DFT results

r2SCAN+rVV10 predicts that amorphous Sn0.66Zn0.27Hf0.07O1.73 (remark: a learned potential made the glass; this method failed its lab check; its conductivities tend to be low) has an Allen-Feldman thermal conductivity at 300 K of 0.813 W/mK and a thermal diffusivity D at T = 300 K of 0.321 mm²/s.
r2SCAN+rVV10 predicts that amorphous Ge0.17Te0.15Se0.68 (remark: a learned potential made the glass; this method failed its lab check; its conductivities tend to be low) has an Allen-Feldman thermal conductivity at 300 K of 0.126 W/mK and a thermal diffusivity D at T = 300 K of 0.100 mm²/s.
r2SCAN+rVV10 gives amorphous Ge0.24Se0.6S0.16 (remark: a learned potential made the glass; this method failed its lab check; its conductivities tend to be low) an Allen-Feldman thermal conductivity at 300 K of 0.132 W/mK and a thermal diffusivity D at T = 300 K of 0.105 mm²/s.
r2SCAN+rVV10 predicts that amorphous Ti0.88Sc0.12O1.94 (remark: a learned potential made the glass; this method failed its lab check; its conductivities tend to be low) has an Allen-Feldman thermal conductivity at 300 K of 1.21 W/mK and a thermal diffusivity D at T = 300 K of 0.454 mm²/s.
r2SCAN+rVV10 gives amorphous Si0.55K0.23Mg0.22O1.44 (remark: a learned potential made the glass; this method failed its lab check; its conductivities tend to be low) an Allen-Feldman thermal conductivity at 300 K of 0.739 W/mK and a thermal diffusivity D at T = 300 K of 0.398 mm²/s.
r2SCAN+rVV10 predicts that amorphous Zr0.54Al0.23Sc0.23O1.77 (remark: a learned potential made the glass; this method failed its lab check; its conductivities tend to be low) has an Allen-Feldman thermal conductivity at 300 K of 1.13 W/mK and a thermal diffusivity D at T = 300 K of 0.439 mm²/s.
r2SCAN+rVV10 predicts that amorphous Zn48Sn35Ga17 oxide (remark: a learned potential made the glass; this method failed its lab check; its conductivities tend to be low) has an Allen-Feldman thermal conductivity at 300 K of 0.801 W/mK and a thermal diffusivity D at T = 300 K of 0.308 mm²/s.
r2SCAN+rVV10 gives amorphous Hf0.52Ta0.48O2.24 (remark: a learned potential made the glass; this method failed its lab check; its conductivities tend to be low) an Allen-Feldman thermal conductivity at 300 K of 0.803 W/mK and a thermal diffusivity D at T = 300 K of 0.329 mm²/s.
r2SCAN+rVV10 predicts that amorphous As0.41Se0.59 (remark: a learned potential made the glass; this method failed its lab check; its conductivities tend to be low) has an Allen-Feldman thermal conductivity at 300 K of 0.158 W/mK and a thermal diffusivity D at T = 300 K of 0.115 mm²/s.
r2SCAN+rVV10 predicts that amorphous Si0.62Al0.18P0.13Mg0.07O1.9 (remark: a learned potential made the glass; this method failed its lab check; its conductivities tend to be low) has an Allen-Feldman thermal conductivity at 300 K of 0.892 W/mK and a thermal diffusivity D at T = 300 K of 0.510 mm²/s.
r2SCAN+rVV10 predicts that amorphous As35Te60Se5 (remark: a learned potential made the glass; this method failed its lab check; its conductivities tend to be low) has an Allen-Feldman thermal conductivity at 300 K of 0.132 W/mK and a thermal diffusivity D at T = 300 K of 0.109 mm²/s.
r2SCAN+rVV10 predicts that amorphous Al0.67Hf0.33O1.67 (remark: a learned potential made the glass; this method failed its lab check; its conductivities tend to be low) has an Allen-Feldman thermal conductivity at 300 K of 0.985 W/mK and a thermal diffusivity D at T = 300 K of 0.396 mm²/s.